First-principles data

Crystal, Space group, Case, Theory, Remark, Result
As2Se3, P-1, "Mg on As's site, site 2i at 0.06 0.13 0.16", DD-RSH-CAM, -, transition level ε(-/+) measured from the VBM 0.74 eV; transition level ε(-/+) measured down from the CBM 1.41 eV
Zr3N4, Pnma, "P on N's site, site 4c at 0.36 0.25 0.48", r2SCAN with HSE06 band edges, -, transition level ε(0/2+) measured from the VBM 0.41 eV; transition level ε(0/2+) measured down from the CBM 1.58 eV
α-quartz GeO2, -, nearest-neighbor P_Ge–V_Ge pair, DFT (r2SCAN), P_Ge–v_Ge(-3) may not be converged; P_Ge–v_Ge can rearrange into a lower defect, transition level ε(3-/-) measured from the VBM 3.24 eV
triclinic SbPS4, P-1, "V_Sb defect, site 2i at 0.09 0.5 0.32", hybrid DFT (HSE06), -, transition level ε(-/+) measured from the VBM 0.85 eV; transition level ε(-/+) measured down from the CBM 1.90 eV; transition level ε(3-/-) measured from the VBM 1.94 eV; transition level ε(3-/-) measured down from the CBM 0.81 eV